Compound & System & Method & Remark & Result \\
\hline
elementary step CH3C(O)CHCCHC* + * → CH2C(O)CHCCHC* + H* on Ru(0001) & - & optB88-vdW//rev-vdW-DF2 & the same calculation in rev-vdW-DF2 missed its lab check & energy barrier for the surface reaction from the adsorbed initial state 0.55 eV \\
elementary step CH$_3$CHCH$_2$* + * → CH$_2$CHCH$_2$* + H* on Mo(111) & - & r2SCAN+rVV10//rev-vdW-DF2 & the same calculation in rev-vdW-DF2 missed its lab check & energy barrier for the surface reaction from the adsorbed initial state 0.27 eV; apparent activation barrier, referenced to the gas-phase reactant -1.50 eV \\
dissociation of adsorbed CH$_3$CH into CH$_2$CH* and H* on Si-terminated t-MoSi$_2$(112) (tetragonal) & - & r2SCAN+rVV10//rev-vdW-DF2 & the same calculation in rev-vdW-DF2 missed its lab check & energy barrier for the surface reaction from the adsorbed initial state 1.19 eV \\
the reaction Ru(C6H6)(chd)* → Ru(C6H6)* + chd* on Ru/Si-terminated CsCl-type RuSi(110) & chd: 1,3-cyclohexadiene & rev-vdW-DF2 & this method missed its lab check; only an estimate, as no saddle converged & energy barrier for the surface reaction from the adsorbed initial state 3.03 eV; apparent activation barrier, referenced to the gas-phase reactant 2.19 eV \\
the reaction SiBrCl3* → SiBrCl2* + Cl* on Si-terminated C49-TiSi2(021) (axes a < c < b) & - & rev-vdW-DF2 & this method missed its lab check & energy barrier for the surface reaction from the adsorbed initial state 0.56 eV; apparent activation barrier, referenced to the gas-phase reactant 0.18 eV \\
decomposition of chemisorbed or physisorbed Rh(C$_2$H$_5$)F$_2$ to surface-bound Rh(C$_2$H$_5$)F and F on Al/Rh-terminated RhAl(110) & - & optB88-vdW//rev-vdW-DF2 & the same calculation in rev-vdW-DF2 missed its lab check & energy barrier for the surface reaction from the adsorbed initial state 0.41 eV \\
the reaction SiI3CH3* → SiI2CH3* + I* on Si-terminated TiSi(210) (axes b < c < a) & - & RPBE//rev-vdW-DF2 & an adsorbate has partly split; the saddle is mainly another motion than the bond's breaking; the top lies below the separated reactants or products & energy barrier for the surface reaction from the adsorbed initial state -0.03 eV \\
dissociation of adsorbed Mo(NH$_2$) into adsorbed Mo(NH) and H on Mo/N-terminated β-Mo$_2$N(001) & - & optB88-vdW//rev-vdW-DF2 & the same calculation in rev-vdW-DF2 missed its lab check & energy barrier for the surface reaction from the adsorbed initial state 1.30 eV \\
elementary step CH$_3$C(CH$_2$)(CH$_3$)NH$_2$* + * → CH$_3$C(CH)(CH$_3$)NH$_2$* + H* on Cu(111) & - & RPBE//rev-vdW-DF2 & - & energy barrier for the surface reaction from the adsorbed initial state 1.31 eV \\
surface decomposition of CH$_3$Cl* to CH$_3$* + Cl* on the Si termination of NiSi$_2$(111) & - & RPBE//rev-vdW-DF2 & the reactant is unbound in this method, so this means little & energy barrier for the surface reaction from the adsorbed initial state 1.07 eV \\
reaction AlI* → Al* + I* on Al/Ni-terminated NiAl(110) precovered with 3.2 I per nm² & simulation cell of 0.94 nm² in the surface plane & RPBE//rev-vdW-DF2 & the barrier may be too high, as the path starts above the reactants' lowest state; an earlier saddle may be higher & energy barrier for the surface reaction from the adsorbed initial state 1.84 eV; reverse activation barrier from the separately adsorbed products 0.88 eV; ΔE$_a$,app (covered − clean), with gas-phase reference states 0.76 eV \\
the reaction Al(CH3)ClF* → Al(CH3)Cl* + F* on Al-terminated Al3Ti(110) & - & r2SCAN+rVV10//rev-vdW-DF2 & the same calculation in rev-vdW-DF2 missed its lab check & energy barrier for the surface reaction from the adsorbed initial state 0.66 eV; apparent activation barrier, referenced to the gas-phase reactant -1.33 eV \\